First-principles data

ClO2SbZn (P21/m, #11) by r2SCAN+rVV10 -> mean Bader charge (Zn) 1.32 e, mean Bader charge (Sb) 1.95 e, mean Bader charge (O) -1.29 e, mean Bader charge (Cl) -0.68 e
BaEr2O5Zn (Pnma, #62) by DFT (r2SCAN) -> mean Bader charge (Ba) 1.54 e, mean Bader charge (Er) 2.15 e, mean Bader charge (Zn) 1.24 e, mean Bader charge (O) -1.42 e
CrMn4Mo (F-43m, #216) by DFT (r2SCAN) -> mean Bader charge (Mo) -0.03 e, mean Bader charge (Cr) 0.54 e, mean Bader charge (Mn) -0.13 e
Co2InSc2 (Immm, #71) by DFT (r2SCAN) -> mean Bader charge (Sc) 1.48 e, mean Bader charge (Co) -1.17 e, mean Bader charge (In) -0.60 e
F8Li2Mn3 (P-1, #2) by r2SCAN+U -> mean Bader charge (Li) 0.92 e, mean Bader charge (Mn) 1.65 e, mean Bader charge (F) -0.85 e
AgCdCsO2 (Cmme, #67) by DFT (r2SCAN) -> mean Bader charge (Cs) 0.85 e, mean Bader charge (Ag) 0.38 e, mean Bader charge (Cd) 1.10 e, mean Bader charge (O) -1.16 e
CrPd2Si3 (Pmc21, #26) by DFT (r2SCAN) -> mean Bader charge (Cr) 0.45 e, mean Bader charge (Pd) -0.64 e, mean Bader charge (Si) 0.28 e
AgF12Hg6 (R-3, #148) by DFT (r2SCAN) -> mean Bader charge (Ag) 0.80 e, mean Bader charge (Hg) 1.26 e, mean Bader charge (F) -0.70 e